TiTaB2 (Amm2) | OFR2 | mean density of states in a window of roughly ±0.2 eV centred on E_F 0.382 states/eV per atom | Fermi velocity averaged over the Fermi surface 4.661 10⁵ m/s
HfNbSi (Ima2), at the lattice parameters of HfWSi | DFT (PBEsol) | mean density of states in a window of roughly ±0.2 eV centred on E_F 0.554 states/eV per atom | direction-averaged Drude plasma frequency 4.010 eV | direction-averaged ρλ 13.40 10⁻¹⁶ Ω m²
Hf3Ga (Pm-3n) | hybrid DFT (HSE06) | mean density of states in a window of roughly ±0.2 eV centred on E_F 0.624 states/eV per atom
Ti3Si5 (P-62m), at the lattice parameters of Sc3Si5 | hybrid DFT (HSE06) | mean density of states in a window of roughly ±0.2 eV centred on E_F 0.575 states/eV per atom
ScTaAg (P4/nmm) | AM05 | mean density of states in a window of roughly ±0.2 eV centred on E_F 0.795 states/eV per atom
TiNb2B6 (R-3m) | hybrid DFT (HSE06) | mean density of states in a window of roughly ±0.2 eV centred on E_F 0.208 states/eV per atom | Voigt–Reuss–Hill shear modulus 255.4 GPa | VRH-averaged elastic modulus E 596.4 GPa | elastic tensor component C11 673.5 GPa | elastic tensor component C12 101.5 GPa | elastic tensor component C13 161.8 GPa
Pt2Mo-type VNi2 (Immm), +3% uniaxial strain along [001] | LDA (VWN) | mean density of states in a window of roughly ±0.2 eV centred on E_F 0.869 states/eV per atom | Fermi velocity averaged over the Fermi surface 3.342 10⁵ m/s
HfZrTi2As2 (I4mm), at 2.5 gigapascals | DFT (PBEsol) | mean density of states in a window of roughly ±0.2 eV centred on E_F 0.493 states/eV per atom
Ga2Al2AsSb3 (P3m1) | vdW-DF3-opt2 | mean density of states in a window of roughly ±0.2 eV centred on E_F 0.037 states/eV per atom
AlHfBi (P4/nmm) | hybrid DFT (HSE06) | mean density of states in a window of roughly ±0.2 eV centred on E_F 0.252 states/eV per atom
SrNi2As2 (P-3m1) | hybrid DFT (HSE06) | mean density of states in a window of roughly ±0.2 eV centred on E_F 0.448 states/eV per atom
MnAu2 (I4/mmm), at the lattice parameters of TiAu2 | TM | mean density of states in a window of roughly ±0.2 eV centred on E_F 0.325 states/eV per atom | Fermi velocity averaged over the Fermi surface 8.055 10⁵ m/s | degree of spin polarisation around E_F -4.66 % | largest local spin magnetic moment μ_spin 3.910 μB; vs observed: unstrained MnAu2 (tetragonal, I4/mmm): ordered moment 3.04 μB (for Mn, 290 K)
Y2Ru2GeSi (P4mm), at 4 gigapascals | DFT-LDA | mean density of states in a window of roughly ±0.2 eV centred on E_F 0.714 states/eV per atom
NbSi (Pm-3m) | DFT (r2SCAN) | mean density of states in a window of roughly ±0.2 eV centred on E_F 0.763 states/eV per atom | Fermi velocity averaged over the Fermi surface 4.934 10⁵ m/s | direction-averaged Drude plasma frequency 6.275 eV | direction-averaged ρλ 7.560 10⁻¹⁶ Ω m² | ΔE (vs. Cmcm phase) 458.3 meV/atom
MoSiC2 (P3m1) | r2SCAN+SOC | mean density of states in a window of roughly ±0.2 eV centred on E_F 0.414 states/eV per atom
Ti4CdAg (P4/mmm) | AM05 | mean density of states in a window of roughly ±0.2 eV centred on E_F 0.771 states/eV per atom
IrCu2 (P-3m1) | BEEF-vdW | mean density of states in a window of roughly ±0.2 eV centred on E_F 0.748 states/eV per atom | Fermi velocity averaged over the Fermi surface 4.001 10⁵ m/s | direction-averaged Drude plasma frequency 6.514 eV | basal-plane Drude plasma energy ħω_p 6.830 eV | c-axis Drude plasma frequency 5.830 eV | direction-averaged ρλ 8.015 10⁻¹⁶ Ω m²
ScCoZn (Imma) | hybrid DFT (HSE06) | mean density of states in a window of roughly ±0.2 eV centred on E_F 0.366 states/eV per atom | Voigt–Reuss–Hill shear modulus 49.32 GPa | VRH-averaged elastic modulus E 130.0 GPa | isotropic Poisson ratio (VRH) 0.318 | v_L (polycrystal) 5.402 km/s | transverse sound velocity v_t of the polycrystalline aggregate 2.789 km/s
CoIrGe2 (Pmn21), -1% uniaxial strain along [010] | DFT-LDA | mean density of states in a window of roughly ±0.2 eV centred on E_F 0.746 states/eV per atom
ZrAgZn (P-6m2) | hybrid DFT (HSE06) (remark: doubtful) | mean density of states in a window of roughly ±0.2 eV centred on E_F 0.523 states/eV per atom
hcp iridium (P63/mmc), biaxial ε_∥ = +3.6%, (11-20) plane | r2SCAN+SOC | mean density of states in a window of roughly ±0.2 eV centred on E_F 1.258 states/eV per atom | Fermi velocity averaged over the Fermi surface 4.664 10⁵ m/s
YZrPd2 (Amm2) | HISS | mean density of states in a window of roughly ±0.2 eV centred on E_F 0.467 states/eV per atom | Fermi velocity averaged over the Fermi surface 4.813 10⁵ m/s
Y4ZrCu (P4/mmm) | DFT (PBEsol) | mean density of states in a window of roughly ±0.2 eV centred on E_F 1.175 states/eV per atom | Voigt–Reuss–Hill shear modulus 29.85 GPa | VRH-averaged elastic modulus E 75.62 GPa | elastic tensor component C11 101.1 GPa | elastic tensor component C12 26.62 GPa | elastic tensor component C13 36.58 GPa
YPtInAl4 (P4/mmm) | r2SCAN+SOC | mean density of states in a window of roughly ±0.2 eV centred on E_F 0.355 states/eV per atom
IrCo3Al4 (P4/mmm) | hybrid DFT (HSE06) | mean density of states in a window of roughly ±0.2 eV centred on E_F 0.233 states/eV per atom | Voigt–Reuss–Hill shear modulus 147.5 GPa | VRH-averaged elastic modulus E 360.6 GPa | elastic tensor component C11 391.8 GPa | elastic tensor component C12 134.1 GPa | elastic tensor component C13 122.4 GPa
ordered Be2Zr0.5Ti0.5 (Immm), biaxial ε_∥ = -0.5%, (001) plane | DFT (PBEsol) | mean density of states in a window of roughly ±0.2 eV centred on E_F 0.536 states/eV per atom | strain energy 0.513 meV/atom | average of the two in-plane principal stresses (tension taken as positive) -1.455 GPa
Fe5Ge (Cmmm) | DFT (PBEsol) (remark: doubtful: it relaxed to a cell whose proportions differ from the given one's by over 8%) | mean density of states in a window of roughly ±0.2 eV centred on E_F 0.960 states/eV per atom | degree of spin polarisation around E_F -2.20 % | Voigt–Reuss–Hill shear modulus 82.62 GPa | VRH-averaged elastic modulus E 215.9 GPa | largest local spin magnetic moment μ_spin 2.296 μB | isotropic Poisson ratio (VRH) 0.307
BaPtSi3 (I4mm) | PBEsol+SOC | mean density of states in a window of roughly ±0.2 eV centred on E_F 0.336 states/eV per atom
β-W-type Nb3In, biaxial ε_∥ = -0.5%, (110) plane | LDA (VWN) | mean density of states in a window of roughly ±0.2 eV centred on E_F 1.575 states/eV per atom
GeNbSi2C3Sn (Cm) | hybrid DFT (HSE06) | mean density of states in a window of roughly ±0.2 eV centred on E_F 0.340 states/eV per atom
VNiSi (C2/m), at the lattice parameters of TaNiSi | hybrid DFT (HSE06) | mean density of states in a window of roughly ±0.2 eV centred on E_F 0.478 states/eV per atom
In2Te (C2/m), biaxial ε_∥ = -3%, (001) plane | DFT (r2SCAN) | mean density of states in a window of roughly ±0.2 eV centred on E_F 0.292 states/eV per atom